DFT results

Formula  Symmetry  Case  Functional  Remark  Formation energy [eV atom⁻¹]  experimental value
rhombohedral Ni2Sc2SeSn  R3m  -  PBEsol  -  -0.84  -
monoclinic Se2Te2TiZr  P2/m  -  PBE+D3(BJ)  -  -1.00  -
trigonal MgO2Zn  P3m1  P3m1 site ordering, fraction of unlike pairs = 33%  MACE-MPA-0+D3(BJ) (machine-learned potential)  -  -2.21  -
Sr2NbSnO6  P4/mmm  -  BLYP  -  -2.70  -
monoclinic As4BaCu9Mn  C2/m  -  PBE  -  -0.16  -
tetragonal Ag3In4  I4/mmm  -  PBE+D3(BJ)  doubtful: it includes the strain energy of another functional's geometry  0.03  -
rhombohedral InO3Sc  R32  -  PBEsol  -  -2.62  -
trigonal GaIn3SSe3  P3m1  -  PBE+D3(BJ)  -  -0.52  -
rhombohedral As3In5P2  R3m  -  r²SCAN  -  -0.38  -
tetragonal Mg2N4SiSn  I-4  -  PBEsol+D3(BJ)  doubtful: it includes the strain energy of another functional's geometry  -1.10  -
orthorhombic BiSbTe4  Pmn21  -  PBE+D3(BJ)  -  -0.05  -
tetragonal AuCuMg6  P4/mmm  -  LAK  doubtful: it includes the strain energy of another functional's geometry  -0.14  -
rhombohedral germanium dioxide  R32  -  PBEsol+D3(BJ)  -  -1.56  GeO2 (amorphous): formation enthalpy -129.08 kcal/mol
rhombohedral Ge6SiSn3  R3m  -  PBEsol  -  0.06  -
orthorhombic F4MgZn  Cmmm  -  LDA  -  -3.13  -
monoclinic AgAu2In3Sn6  Cm  -  r²SCAN  doubtful: it includes the strain energy of another functional's geometry  0.04  -
Li2Eu  Fd-3m  -  PET-OMat-S (machine-learned potential)  -  0.01  -
orthorhombic O6Pb2SnZr  Amm2  -  PBEsol  -  -1.99  -
hexagonal AlBNP  P-6m2  -  LDA  -  -0.59  -
orthorhombic Br3Na4P3  Imm2  -  PBE  -  -0.79  -
hexagonal BiCuTi  P63/mmc  -  PBE  -  0.10  -
trigonal BGdGeO5  P31  -  PBE+U  -  -2.95  -
orthorhombic GePt2  Pnma  -  PBEsol  doubtful  -0.36  -
TaVO5  Cmcm  -  PBEsol  -  -2.48  -
rhombohedral AgH2Li  R-3m  -  PBEsol  -  -0.14  -
orthorhombic Hg3Mg2Te5  Imm2  -  PBEsol  -  -0.42  -
orthorhombic LaNaO6Zr2  Pmma  Pmma site ordering, fraction of unlike pairs = 67%  PBE  -  -3.21  -
Ge3Sn  P-4m2  -  vdW-DF  -  0.03  -
tetragonal Al2O6SrTi  I-42m  -  r²SCAN  -  -3.08  -
orthorhombic HfO6PbSr2  Amm2  -  PW91  doubtful: it includes the strain energy of another functional's geometry  -2.49  -
orthorhombic O8SiSnTi2  Pmmm  -  SevenNet-0 (machine-learned potential)  -  -2.50  -
monoclinic GeO4Pb3  Cm  -  SevenNet-0 (machine-learned potential)  doubtful: it includes the strain energy of another functional's geometry  -1.11  -